Computed values

formula & system & theory & remark & result \\
\hline
gaseous trichlorooxovanadium (VOCl3) & V atom (bonded to O and 3 Cl), isolated molecule & r2SCAN ΔSCF on r2SCAN+rVV10 geometries & its lab check passed, but lacked some of these elements; its calibration, in a metal, may not carry over; less sure for a transition metal in a compound & V 2p3/2 core-electron binding energy (CEBE) relative to vacuum after calibration to a single measured line 524.43 eV \\
α-cristobalite SiO$_2$ (101) with silanol number α$_{OH}$ = 4.9 nm⁻² (single silanols) & V atom (in Cl2OV; bonded to O and 2 Cl, and to O of the surface) of the adsorbed product of the step O-H* + VOCl3 → O-VOCl2* + HCl, coverage 0.61 per nm² & r2SCAN ΔSCF on r2SCAN+rVV10 geometries & its lab check passed, but had no case like this; its calibration, in a metal, may not carry over; the product may have lower forms; less sure, as electrons probably drifted into a level that the hole pulls down; less sure for a transition metal in a compound & V 2p3/2 binding energy (referenced to the vacuum level of the adsorbate-free surface, calibrated to one measured line) 523.78 eV \\